Computed values

We ran LDA on r2SCAN+rVV10 geometries on a t-HfO2 (001) slab in vacuum (P42/nmc, 6 cation layers) (reference cell for hkl: 3.6 × 3.6 × 5.2 Å, O → NH substitutions per face: 2 per 25 Å²) (remark: not checked against measurements; it may have no barrier to the lower form; only metastable) and found that its surface energy (mean of both faces, relative to the crystal and free NH3 and H2O at 0 K) is 3.0 J/m2, its energy relative to the bulk monoclinic (P21/c) phase and free NH3 and H2O at 0 K is 909.9 meV per cation and its energy change from the bare film (per O replaced by NH, taking up NH3 and giving off H2O, negative if favorable) is 0.999 eV.
We ran r2SCAN+rVV10//rev-vdW-DF2 on the MoSi2 (112) surface (space group I4/mmm, #139) (outer planes as cut: Si/Mo/Si/Si at depths of 0.0/0.6/1.3/2.0 Å, axes: 3.2 × 3.2 × 7.9 Å) (remark: not checked against measurements) and found that its surface energy is 2.8 J/m2.
When a free-standing (111) film of 5 cation layers cut from cubic P-43m ZrO2 (in-plane lattice relaxed, with areas as cut, bare, held to its symmetry) is calculated with r2SCAN on r2SCAN+rVV10 geometries (remark: not checked against measurements; keeps its phase only while its symmetry is held), the surface energy (mean of both faces) is 1.1 J/m2, the energy relative to the bulk monoclinic (P21/c) phase is 408.6 meV per cation and the magnitude of the difference between its faces' vacuum levels is 0.10 eV.
We ran PBEsol on the NiSi2 (111) surface (CaF2 structure, Si-terminated terrace (whole Si-Ni-Si layer), without reconstruction) (remark: not checked against measurements) and found that its surface energy is 1.2 J/m2.
When a free-standing rutile (P42/mnm) GeO2(101) slab with 3 cation layers (clean surface) is calculated with LDA on r2SCAN+rVV10 geometries (remark: not checked against measurements; it may have no barrier to the lower form; only metastable), the surface energy (mean of both faces) is 2.0 J/m2, the energy relative to the bulk rutile (P42/mnm) phase is 944.0 meV per cation and the magnitude of the difference between its faces' vacuum levels is 0.00 eV.
We ran PBEsol on r2SCAN+rVV10 geometries on a free-standing (100) film of 6 cation layers cut from brookite (Pbca) TiO2 (indexed on a 9.2 × 5.4 × 5.1 Å cell, with 1 × (O replaced by 2 F) on each face per 28 Å² cell) (remark: not checked against measurements) and found that its surface energy (mean of both faces, relative to the crystal and free HF and H2O at 0 K) is 0.1 J/m2, its energy change from the bare film (per O replaced by 2 F, taking up HF and giving off H2O, negative if favorable) is -1.562 eV and its magnitude of the difference between its faces' vacuum levels is 0.00 eV.
We ran one-shot HSE06 on r2SCAN+rVV10 orbitals and geometries on an isolated slab of 12 cation layers cleaved from bulk α-Al2O3 (corundum, R-3c) along the (0001) plane (bare slab, Miller indices for a 4.8 × 4.8 × 13.0 Å cell) (remark: not checked against measurements) and found that its surface energy (mean of both faces) is 1.7 J/m2 and its energy relative to the bulk α (corundum, R-3c) phase is 176.8 meV per cation.
We ran optB88-vdW//rev-vdW-DF2 on the CoSi2 (211) surface (space group Fm-3m, #225) (remark: not checked against measurements) and found that its surface energy is 1.9 J/m2.